Simulation summary

1. tetragonal Rb2TeI6 (P4/mnc): r²SCAN+rVV10 and r²SCAN strongest infrared line 156 cm-1, strongest infrared line's intensity 546 km/mol, total infrared intensity 935 km/mol, highest polar longitudinal frequency 177 cm-1
2. CuAlSeS (I2_12_12_1): r²SCAN strongest infrared line 404 cm-1, strongest infrared line's intensity 327 km/mol, total infrared intensity 1184 km/mol, highest polar longitudinal frequency 454 cm-1
3. SnTa3(PO4)6 (R3): PBEsol+U strongest infrared line 939 cm-1, strongest infrared line's intensity 13432 km/mol, total infrared intensity 44587 km/mol, highest polar longitudinal frequency 1221 cm-1
4. Sr4Ni3O9 (P321): r²SCAN+U and HSE06 strongest infrared line 620 cm-1, strongest infrared line's intensity 1626 km/mol, total infrared intensity 8800 km/mol, highest polar longitudinal frequency 683 cm-1
5. Na5PuO6 (C2/m): r²SCAN and HSE06 strongest infrared line 510 cm-1, strongest infrared line's intensity 1123 km/mol, total infrared intensity 4840 km/mol, highest polar longitudinal frequency 676 cm-1
6. NbO2 (P21/c): r²SCAN strongest infrared line 456 cm-1, strongest infrared line's intensity 789 km/mol, total infrared intensity 4499 km/mol, highest polar longitudinal frequency 743 cm-1
7. TlV3O6(SeO3)2 (P6_3): r²SCAN strongest infrared line 742 cm-1, strongest infrared line's intensity 7437 km/mol, total infrared intensity 20797 km/mol, highest polar longitudinal frequency 970 cm-1
8. La2HfN2S2 (I4/mmm): r²SCAN strongest infrared line 47 cm-1, strongest infrared line's intensity 4975 km/mol, total infrared intensity 11879 km/mol, highest polar longitudinal frequency 663 cm-1
9. Pd2OF3 (Pm): PBEsol+U strongest infrared line 485 cm-1, strongest infrared line's intensity 732 km/mol, total infrared intensity 1821 km/mol, highest polar longitudinal frequency 622 cm-1
10. Ba4BiSbO (I4mm): r²SCAN+rVV10 and r²SCAN strongest infrared line 209 cm-1, strongest infrared line's intensity 1429 km/mol, total infrared intensity 2929 km/mol, highest polar longitudinal frequency 257 cm-1
11. Ca3Cu3(PO4)4 (P2_1/c): r²SCAN and HSE06 strongest infrared line 987 cm-1, strongest infrared line's intensity 2453 km/mol, total infrared intensity 17579 km/mol, highest polar longitudinal frequency 1186 cm-1
12. TlBiP2S6 (P21): r²SCAN strongest infrared line 644 cm-1, strongest infrared line's intensity 548 km/mol, total infrared intensity 3708 km/mol, highest polar longitudinal frequency 658 cm-1
13. Sr2Ag2ZrS5 (C2/m): r²SCAN strongest infrared line 141 cm-1, strongest infrared line's intensity 1216 km/mol, total infrared intensity 5434 km/mol, highest polar longitudinal frequency 346 cm-1
14. Sr2V2O7 (C2/m): r²SCAN strongest infrared line 752 cm-1, strongest infrared line's intensity 3114 km/mol, total infrared intensity 9590 km/mol, highest polar longitudinal frequency 965 cm-1
15. C14H18O12S2Zn (P-1): r²SCAN+rVV10 and r²SCAN strongest infrared line 2870 cm-1, strongest infrared line's intensity 5976 km/mol, total infrared intensity 28626 km/mol, highest polar longitudinal frequency 3691 cm-1
16. PdInF6 (P-1): r²SCAN and HSE06 strongest infrared line 530 cm-1, strongest infrared line's intensity 594 km/mol, total infrared intensity 2187 km/mol, highest polar longitudinal frequency 628 cm-1
17. AgTaP2O6(P2O7) (P2_12_12_1): r²SCAN strongest infrared line 935 cm-1, strongest infrared line's intensity 2997 km/mol, total infrared intensity 20797 km/mol, highest polar longitudinal frequency 1336 cm-1
18. Ca3As2 (P-3m1): r²SCAN+rVV10 and r²SCAN strongest infrared line 222 cm-1, strongest infrared line's intensity 657 km/mol, total infrared intensity 1603 km/mol, highest polar longitudinal frequency 267 cm-1
19. In2(CN2)3 (R-3c): r²SCAN strongest infrared line 2108 cm-1, strongest infrared line's intensity 10327 km/mol, total infrared intensity 15074 km/mol, highest polar longitudinal frequency 2254 cm-1
20. MoSBr (F-43m): r²SCAN strongest infrared line 161 cm-1, strongest infrared line's intensity 46.4 km/mol, total infrared intensity 83.9 km/mol, highest polar longitudinal frequency 467 cm-1
21. BaHI (P4/nmm): r²SCAN+rVV10 and r²SCAN strongest infrared line 695 cm-1, strongest infrared line's intensity 2728 km/mol, total infrared intensity 3963 km/mol, highest polar longitudinal frequency 914 cm-1
22. CrTiF5 (C2/m): r²SCAN+U and HSE06 strongest infrared line 547 cm-1, strongest infrared line's intensity 1004 km/mol, total infrared intensity 2696 km/mol, highest polar longitudinal frequency 727 cm-1
23. BiScO4 (Cmmm): r²SCAN strongest infrared line 360 cm-1, strongest infrared line's intensity 2083 km/mol, total infrared intensity 6086 km/mol, highest polar longitudinal frequency 709 cm-1
24. MgIn2O4 (P4122): r²SCAN strongest infrared line 539 cm-1, strongest infrared line's intensity 818 km/mol, total infrared intensity 4415 km/mol, highest polar longitudinal frequency 668 cm-1
25. SrCaAl2Si2N6 (P1): r²SCAN strongest infrared line 724 cm-1, strongest infrared line's intensity 1580 km/mol, total infrared intensity 13698 km/mol, highest polar longitudinal frequency 1043 cm-1
26. zircon DyVO4: r²SCAN strongest infrared line 796 cm-1, strongest infrared line's intensity 2803 km/mol, total infrared intensity 5580 km/mol, highest polar longitudinal frequency 970 cm-1
27. BaNi(SeO4)2 (R-3): r²SCAN+U and HSE06 strongest infrared line 849 cm-1, strongest infrared line's intensity 1971 km/mol, total infrared intensity 4994 km/mol, highest polar longitudinal frequency 910 cm-1
28. BaAl2S4 (Cccm): r²SCAN+rVV10 and r²SCAN strongest infrared line 399 cm-1, strongest infrared line's intensity 985 km/mol, total infrared intensity 2691 km/mol, highest polar longitudinal frequency 515 cm-1
29. Al2GeO4F2 (Pnma): r²SCAN strongest infrared line 570 cm-1, strongest infrared line's intensity 677 km/mol, total infrared intensity 5557 km/mol, highest polar longitudinal frequency 916 cm-1
30. CuZn3O(PO4)2 (C2/m): r²SCAN and HSE06 strongest infrared line 955 cm-1, strongest infrared line's intensity 1512 km/mol, total infrared intensity 10144 km/mol, highest polar longitudinal frequency 1211 cm-1
31. AgCuFe2O4 (P-6m2): r²SCAN+U and HSE06 strongest infrared line 337 cm-1, strongest infrared line's intensity 3980 km/mol, total infrared intensity 5492 km/mol, highest polar longitudinal frequency 714 cm-1
32. Cd2SeS (I-42d): r²SCAN+rVV10 and r²SCAN strongest infrared line 257 cm-1, strongest infrared line's intensity 285 km/mol, total infrared intensity 916 km/mol, highest polar longitudinal frequency 290 cm-1